DFT results

Q: What does HISS give for the RhCu$_{2}$Al$_{3}$(11$\bar{2}$0) surface (P$\bar{3}$m1, No. 164) (8.4 Å thick film)?
A: The computed bandgap energy is 0.0 eV.

Q: What does HSE12s give for the Ni$_{4}$Cu$_{3}$Al(100) surface (I4/mmm, No. 139) (5.4 Å thick film)?
A: The computed bandgap energy is 0.0 eV.

Q: What does DFT (PBEsol) give for the ordered CdS$_{0.6}$Se$_{0.4}$(010) surface (Cm, No. 8) (4.2 Å thick film)?
A: The computed bandgap energy is 2.0 eV.

Q: What does HISS give for the V$_{8}$AlGe$_{2}$(100) surface (C2/m, No. 12) (10.8 Å thick film)?
A: The computed bandgap energy is 0.0 eV.

Q: What does MVS give for a 2D sheet of plutonium(III) iodide (Cmcm, No. 63) (1L)?
A: The computed bandgap energy is 1.6 eV.

Q: What does HSEsol give for a 2D sheet of MnAsS$_{4}$ (C2/m, No. 12) (2 ML)?
A: The computed bandgap energy is 0.0 eV.

Task: estimate the HSE06 hybrid DFT result for the Ni$_{2}$HfGe$_{2}$(100) surface (P4/nmm, No. 129) (5.6 Å thick film).
Answer: computed bandgap energy 0.0 eV

Q: What does HSE06@PBE give for Si$_{2}$GeO$_{6}$ (C222, No. 21)?
A: The computed bandgap energy is 6.7 eV.

Q: What does HSE06 hybrid DFT give for the ZrWMoN$_{2}$(010) surface (Cc, No. 9) (7.8 Å thick film)?
A: The computed bandgap energy is 0.0 eV.

Q: What does HISS give for the Sc$_{4}$Co$_{2}$Cu(10$\bar{1}$1) surface (R$\bar{3}$m, No. 166) (11.2 Å thick film)?
A: The computed bandgap energy is 0.0 eV.

Q: What does WC give for a (11$\bar{2}$0) surface slab of Co$_{3}$Cu (film thickness ~7 Å, {110}-oriented with respect to the parent cubic axes, Pt in place of the outermost Cu)?
A: The computed bandgap energy is 0.0 eV.

Q: What does HSE06 hybrid DFT give for TlLaCu$_{2}$Cl$_{6}$ (R$\bar{3}$, No. 148)?
A: The computed bandgap energy is 4.4 eV.